DFT results

TaN(100) (cubic, clean, distorted), surface Ta atom (bonded to 5 N, and to S of the adsorbate; 0.6 Å below the adsorbate-free surface's top heavy atom; one of 2 alike) beside reacted H2S (split into SH (on Ta) and H (on Ta)), θ = 0.65 nm⁻² / r2SCAN ΔSCF on r2SCAN+rVV10 geometries (remark: its lab check passed, but had no case like this; the thin slab distorts; the surface is metastable, as it has a lower form; the slab is probably too thin, so it may be 0.4 eV off; other products may be lower) / Ta 4f7/2 CLS relative to the substrate component: -0.27 eV / initial-state contribution to the Ta 4f7/2 core-level shift relative to the substrate peak: -0.38 eV / relaxation contribution to the Ta 4f7/2 chemical shift with respect to the substrate peak: 0.11 eV
hydroxylated α-cristobalite SiO₂(101) (single silanols, 4.9 OH/nm²), Ta atom (bonded to 5 O, and to O of the surface) of intact adsorbed Ta(OEt)5, θ = 0.61 nm⁻² / r2SCAN ΔSCF on r2SCAN+rVV10 geometries (remark: not checked against measurements; less sure for a transition metal in a compound) / core-level Ta 4f7/2 binding-energy shift (relative to Ta bonded to 5 O in gaseous Ta(OEt)5): 0.27 eV / initial-state part of the Ta 4f7/2 shift (relative to Ta bonded to 5 O in gaseous Ta(OEt)5): 0.89 eV / final-state (screening) part of the Ta 4f7/2 shift (relative to Ta bonded to 5 O in gaseous Ta(OEt)5): -0.62 eV